According to SevenNet-l3i5 (machine-learned potential), Ti5HfN6 (P-3m1) has an atomic volume of 10.0 Å³ per atom.
According to r²SCAN, V2Pd (P4/nmm) (under 4 GPa) has a unit-cell parameter a of 2.952 angstrom, a lattice constant c of 9.316 angstrom, a ρ of 8.521 g/cm^3, an average distance from each atom to its closest neighbor of 2.554 angstrom, a shortest Pd–neighbor distance in the first coordination shell of 2.568 angstrom and a d_max from Pd to its first coordination shell of 2.971 angstrom.